crystal; case; theory; remark; cross section at the 1st of 2 maxima in the O K-edge NEXAFS spectrum [Mb]; σ_peak (O K-edge, 2nd of 2 peaks) [Mb]
a-InGaZnO4 cooled at a rate of 270 × 10¹² K/s; "O atom (neighbours Zn at 1.98 Å (which has 4 O), Zn at 2.11 Å (3 O), In at 2.13 Å (6 O), In at 2.16 Å (5 O); 2.82 Å from the defect) at an O vacancy (charge 0; the missing O was bonded to 2 In and 1 Zn; nearest metals Zn at 1.7 Å, In at 1.8 Å, In at 2.3 Å, Ga at 3.2 Å and Ga at 3.2 Å), 1 eV broadening applied, energy calibrant: measured ZnO peak"; r2SCAN with half a core hole; "not checked against measurements; a learned potential made the glass"; 0.86; 1.05